bare Cu(111) slab, surface Cu atom (bonded to 9 Cu, and to Cl of the adsorbate; 0.1 Å above the adsorbate-free surface's top heavy atom) beside intact adsorbed AsCl3, surface coverage 1.14 nm⁻² | r²SCAN ΔSCF on r²SCAN+rVV10 geometries (remark: its lab check passed, but had no case like this; at best metastable, as a reacted form is lower) | Cu 2p3/2 binding energy (referenced to the Fermi level, calibrated to one measured line): 932.61 eV | Cu 2p3/2 binding energy shift relative to the substrate peak: -0.19 eV | Cu 2p3/2 core-level shift excluding final-state screening, relative to the same line of the substrate: -0.26 eV | final-state contribution to the Cu 2p3/2 core-level shift relative to the substrate peak: 0.07 eV